First-principles data

Formula  System  Method  Remark  Log10 of the net rate per site in s⁻¹, ignoring competing reactions (150 °C)  Log10 of the net rate per site in s⁻¹, ignoring competing reactions (250 °C)  Log10 of the net rate per site in s⁻¹, ignoring competing reactions (350 °C)  Log10 of the net rate per site in s⁻¹, ignoring competing reactions (450 °C)
amorphous SiO2 surface bearing 4.1 OH groups per nm²  reaction C3H9OSi* + H* → C3H10OSi at a full inhibitor layer of hexamethyldisilazane (bound by SiMe3(NHSiMe3) + H* → SiC3H9* + SiC3H11N; 2.8 per nm²), lateral cell area: 1.45 nm²  transition-state theory on optB88-vdW//r2SCAN+rVV10  r2SCAN+rVV10 missed its lab check on layers' densities and losses; a lower path may exist; an unconfirmed saddle; one patch of a glass that a learned potential made; the loss may only thin the layer; the slab has a lower form; with estimated vibrations  -6.0  -1.4  1.2  3.0